{"formula": "B2 rhodium aluminide", "sg": "No. 221", "case": "-2% biaxial strain in the (110) plane", "xc": "PET-MAD-S 1.6 (machine-learned potential)", "E(ε) − E(0) [meV atom⁻¹]": 12.72, "mean in-plane stress (negative in compression) [GPa]": -8.095}
{"formula": "EuCuSF", "sg": "P4/nmm", "case": "+1% uniaxial strain along [001]", "xc": "PET-OMat-S (machine-learned potential)", "E(ε) − E(0) [meV atom⁻¹]": 0.338, "tension-positive uniaxial stress [GPa]": 0.683}
{"formula": "orthorhombic lanthanum tantalate (LaTaO4)", "sg": "No. 36", "case": "+2.25% shear strain between [001] and [100]", "xc": "GGA-PBEsol", "E(ε) − E(0) [meV atom⁻¹]": 2.121, "shear stress τ [GPa]": 2.231}
{"formula": "tetragonal RhAu8", "sg": "No. 139", "case": "-1.5% uniaxial strain along [001]", "xc": "PET-OMat-S (machine-learned potential)", "E(ε) − E(0) [meV atom⁻¹]": 0.272, "tension-positive uniaxial stress [GPa]": -0.313}
{"formula": "monoclinic Zn3CdHgSeTe4", "sg": "No. 6", "case": "-1.5% uniaxial strain along [010]", "xc": "SevenNet-l3i5 (machine-learned potential)", "E(ε) − E(0) [meV atom⁻¹]": 0.896, "tension-positive uniaxial stress [GPa]": -0.614}
{"formula": "CdZn2SeTe2", "sg": "P3m1", "case": "+1.5% uniaxial strain along [11-20], other dimensions held", "xc": "r²SCAN", "E(ε) − E(0) [meV atom⁻¹]": 1.259, "tension-positive uniaxial stress [GPa]": 1.103}
{"formula": "rhombohedral Cd4Mg3S2Se5", "sg": "No. 160", "case": "-1.2% biaxial strain in the (11-20) plane", "xc": "GGA-PBEsol", "E(ε) − E(0) [meV atom⁻¹]": 2.733, "mean in-plane stress (negative in compression) [GPa]": -1.659}
{"formula": "ZnY2Pd3", "sg": "P4/mmm", "case": "+2% biaxial strain in the (001) plane, other dimensions held", "xc": "PET-OMat-S (machine-learned potential)", "E(ε) − E(0) [meV atom⁻¹]": 9.098, "mean in-plane stress (negative in compression) [GPa]": 3.608}
{"formula": "rhombohedral Hg4ZnSeTe4", "sg": "No. 160", "case": "-1% uniaxial strain along [0001]", "xc": "GAM", "remark": "doubtful: the differences between the cells may be largely numerical noise or rounding", "E(ε) − E(0) [meV atom⁻¹]": 0.608}
{"formula": "tetragonal LaLuV2O8", "sg": "No. 119", "case": "-2.4% biaxial strain in the (100) plane", "xc": "GGA-PBEsol", "E(ε) − E(0) [meV atom⁻¹]": 17.32, "mean in-plane stress (negative in compression) [GPa]": -8.473}
{"formula": "Bi2O2Se", "sg": "I4/mmm", "case": "+1.5% shear strain between [001] and [100]", "xc": "r²SCAN", "E(ε) − E(0) [meV atom⁻¹]": 0.114, "shear stress τ [GPa]": 0.131}
{"formula": "monoclinic InGa6P4Sb3", "sg": "No. 8", "case": "+1% uniaxial strain along [010]", "xc": "GGA-PBEsol", "E(ε) − E(0) [meV atom⁻¹]": 0.666, "tension-positive uniaxial stress [GPa]": 0.953}
{"formula": "monoclinic LaY3Co2In2", "sg": "No. 8", "case": "-1% biaxial strain in the (001) plane", "xc": "PET-OMat-S (machine-learned potential)", "E(ε) − E(0) [meV atom⁻¹]": 1.419, "mean in-plane stress (negative in compression) [GPa]": -0.933}
{"formula": "ZrO2", "sg": "P42/nmc", "case": "+0.75% shear strain between [001] and [110]", "xc": "WC", "E(ε) − E(0) [meV atom⁻¹]": 0.085, "shear stress τ [GPa]": 0.369}
{"formula": "Be3Zn3S4Te2", "sg": "P3m1", "case": "+1.5% biaxial strain in the (0001) plane", "xc": "PET-OMat-S (machine-learned potential)", "E(ε) − E(0) [meV atom⁻¹]": 3.836, "mean in-plane stress (negative in compression) [GPa]": 2.001}
{"formula": "H-type La2Si2O7", "sg": "P-1", "case": "-1.5% uniaxial strain along [010]", "xc": "PET-MAD-S 1.6 (machine-learned potential)", "E(ε) − E(0) [meV atom⁻¹]": 1.383, "tension-positive uniaxial stress [GPa]": -2.295}